triniobium aluminide (Pm-3n, cubic) was studied in RPBE on rescaled r²SCAN geometries (remark: not checked against measurements), where its area-normalized bulk ballistic conductance G<sub>bal</sub>/A along [100] at 300 K equals 0.961 ×10¹⁵ S/m². Within PBEsol on rescaled r²SCAN geometries, Al<sub>3</sub>Hf intermetallic (I4/mmm, tetragonal) (tetragonal D0_22-ordered, space group I4/mmm (No. 139)) (remark: not checked against measurements) is found to have an area-normalized bulk ballistic conductance G<sub>bal</sub>/A along [1-1-1] at 300 K of 0.485 ×10¹⁵ S/m². Within r²SCAN, tantalum monocarbide (Fm-3m, cubic) (remark: not checked against measurements) is found to have an area-normalized bulk ballistic conductance G<sub>bal</sub>/A along [111] at 300 K of 1.14 ×10¹⁵ S/m².